First-principles data

| Crystal | Space group | Functional | Computed bandgap energy [eV] | expt. |
|---|---|---|---|---|
| fluorite-type SiO2 | - | HSE06@PBE | 3.65 | SiO2 (phase not stated): band gap = 9.0 eV (300 K) |
| K3AuO | Pm-3m | PBE0@PBE | 2.59 | - |